Calculated properties

crystal & system & theory & lowest Wiberg bond order from Ag to the ligand's amine N & WBI_max(Ag–N_amine), ligand & lowest Ag–O(carboxyl) Wiberg bond index & Ag–O(ligand carboxyl) Wiberg bond order (max.) & Ag–OH2 Wiberg bond index \\
\hline
aqueous [Ag(C$_{10}$H$_{12}$N$_2$O$_8$)(H$_2$O)]³⁻ ion & roughly trigonal bipyramidal, singlet, ligand bound by 2 amine N and 2 carboxyl O; ligand, in any protonation state: ethylenediaminetetraacetate & ωB97M-V/SMD//B3LYP-D4 with no outer waters & 0.07 & 0.10 & 0.08 & 0.09 & 0.11 \\